Computed values

AlGaIn2Sb4 subjected to a strain of −1.2%
functional: VASP (mBJ)
radiative coefficient B: 0.906 10⁻¹⁰ cm³/s
log10(direct Auger coefficient Cn): -29.80 cm⁶/s
lowest X- or L-valley energy relative to the Γ conduction-band minimum: -0.0431 eV